First-principles data

r2SCAN+rVV10 shifted to the HSE06 gap run on Ba1 S2 Sn1 (P21/c, No. 14) finished: refractive index at 589 nm (along b) = 2.82, refractive index at 589 nm (at 44° from a) = 2.83, refractive index at 589 nm (at 36° from c) = 2.89
r2SCAN run on NbRhPtZn (I-4m2) finished: absorption of a small sphere in water (400 to 700 nm) = 8.3 μm²/μm³, absorption of a small sphere in water (700 to 1350 nm) = 4.2 μm²/μm³
r2SCAN run on Y4PSeS2 (P2/m) finished: states at the Fermi level = 0.36 per eV per atom
r2SCAN+rVV10 run on C12H24Si3 (Fdd2, No. 43) finished: distance to the next valence band = 0.00 eV
r2SCAN+rVV10 run on As1 Cu2 Te4 (P-42m, No. 111) finished: bulk modulus = 43 GPa
HSE06 run on La2 N1 P1 (P2/c, No. 13) finished: calculated band gap = 0.86 eV
r2SCAN run on LaTaN3 (P21/c) finished: calculated least direct gap with spin-orbit coupling = 0.86 eV
r2SCAN run on Mo2 Ru5 W1 (Fmm2, No. 42) finished: interband ε2 (3 eV) = 31, interband ε2 (5 eV) = 14
r2SCAN+U run on Ag1 O8 P2 W1 (C2/m, No. 12) finished: energy of formation = -2.08 eV/atom
r2SCAN+rVV10 run on C20H22Cl2CuN2O2 (P-1, No. 2) finished: hole mass (at 17° from [1−11]) = 3.0 m_e, hole mass (at 23° from b) = 8.2 m_e, hole mass (at 17° from [11−1]) = 22 m_e
r2SCAN+rVV10 run on Cs3 Te6 Tl1 U2 (C2/m, No. 12) finished: net moment = 0.33 μB/atom
r2SCAN+rVV10 run on La4AsPS2 (P2/m) finished: nearest neighbours (La–P) = 2.97 Å, nearest neighbours (La–S) = 2.99 Å, nearest neighbours (La–As) = 3.01 Å